First-principles data

With r2SCAN, we obtain for Ti5SiSb2 (space group I4/mcm) a plasma frequency of 2.43 eV, a square root of the mean-square Fermi velocity of 2.19 ×10⁵ m/s, a resistivity–mean free path product (ρλ) of 20.3 ×10⁻¹⁶ Ω m², a minimum plasma frequency of 1.89 eV, an ω_p,max of 3.25 eV and a ρλ product along the best axis of 12.8 ×10⁻¹⁶ Ω m².